Calculated properties

We ran r²SCAN shifted to the HSE06 gap + SOC on Bi4Pb7Se13 (C2/m) and found that its computed onset above band gap is 0.25 eV, its onset of direct absorption at 10 per μm is 1.26 eV, its direct absorption at 589 nm is 48 per μm and its efficiency of an ideal solar cell 0.5 μm thick by direct absorption is 7.3 %.
When Bi2Ca2Se5 (P-3m1) is calculated with r²SCAN shifted to the HSE06 gap + SOC, the computed onset above band gap is 0.09 eV, the onset of direct absorption at 10 per μm is 1.67 eV, the direct absorption at 589 nm is 17 per μm and the efficiency of an ideal solar cell 0.5 μm thick by direct absorption is 22.5 %.